Compound & Symmetry & Case & Theory & Remark & Surface energy [J/m²] \\
\hline
Au$_{2}$Ca$_{3}$Sr$_{4}$ & #12 & (010) surface plane, 6.2 Å thick film & BEEF-vdW & doubtful: it includes the strain energy of another functional's geometry & 0.51 \\